## InGaZnO$_4$:Nb (R3m, 25% substitution on the Ga site, [Nb] = 3.1×10²¹ cm⁻³), Ga/Zn layer-ordered crystal, periodic neutral dopants on C$_s$ sites, pristine r2SCAN cell, no SOC
LAK on r2SCAN geometries results
remark: not checked against measurements; another form is close in energy, and other methods may prefer it; dopant states pin the Fermi level, so the carrier count is an estimate
mean energy of the lowest majority-spin Nb d level in the conduction band (above the valence band edge): 2.78 eV
bottom of the lowest majority-spin Nb d level in the conduction band (above the valence band edge): 2.72 eV
top of the lowest majority-spin Nb d level in the conduction band (above the valence band edge): 2.86 eV
occupancy of the lowest majority-spin Nb d level in the conduction band: 100 %
share on Nb of the lowest majority-spin Nb d level in the conduction band: 76 %